| formula | symmetry | system | theory | average nearest-neighbor outward relaxation at the defect site [Å] | maximum displacement of a host atom from its unrelaxed position [Å] |
|---|---|---|---|---|---|
| Zn$_{13}$Al$_2$ | R$\bar{3}$m, no. 166 | V$_\text{Zn}$ (q = 0) (6-fold site), supercell of 30 atoms | r2SCAN meta-GGA | -0.003 | 0.021 |
| tantalum dioxyfluoride | Imma, no. 74 | V$_\text{F}$ (q = 0), supercell of 32 atoms | r2SCAN meta-GGA | 0.043 | 0.311 |
| IrPtCuAl | F-43m | neutral Pt vacancy, 32-atom cell | r2SCAN meta-GGA | -0.141 | 0.183 |
| V$_3$Zn$_2$N | P4$_1$32, no. 213 | Vac$_\text{Zn}$ (q = 0), supercell of 24 atoms | r2SCAN meta-GGA | -0.027 | 0.227 |